Calculated properties

When ZrSe₂ (zirconium diselenide) (No. 164) (ε_[11-20] = -1.5%, uniaxial) is calculated with PBE+D3(BJ), the mean ε_trans is 0.216 %.

We ran PBEsol on ordered Mg₀.₆Zn₀.₄O (No. 166) (ε_[0001] = +3%, uniaxial) and found that its mean ε_trans is -0.600 %.

When GaB3As2Sb2 (P3m1) (+0.8% uniaxial strain along [0001]) is calculated with PBEsol, the mean ε_trans is -0.092 %.

When α-sodium disulfide (ε_[1-100] = -2%, uniaxial) is calculated with PBE, the mean ε_trans is 0.494 %.

When β-tridymite silica (No. 194) (ε_[0001] = -0.8%, uniaxial) is calculated with PBEsol, the mean ε_trans is 0.217 %.

We ran PBEsol on Pd3Pb2S2 (R-3m) (-1% uniaxial strain along [11-20]) and found that its mean ε_trans is 0.346 %.

When CsGa₇ (No. 166) (ε_[0001] = +1%, uniaxial) is calculated with r²SCAN, the mean ε_trans is -0.120 %.

We ran PBEsol on AlAsO₄ (aluminum arsenate) (No. 82) (ε_[001] = -1%, uniaxial) and found that its mean ε_trans is 0.392 %.

When LiMg₆GaO₈ (No. 123) (ε_[110] = +2%, uniaxial) is calculated with PBE, the mean ε_trans is -0.346 %.

When NiAs-type PtSn (ε_[1-100] = +1%, uniaxial) is calculated with PBEsol, the mean ε_trans is -0.401 %.

When PdHgPb₄ (No. 97) (ε_[001] = -1%, uniaxial) is calculated with r²SCAN, the mean ε_trans is 0.419 %.

When ordered CdS₀.₅Te₀.₅ (No. 156) (ε_[11-20] = -1%, uniaxial) is calculated with PBEsol, the mean ε_trans is 0.361 %.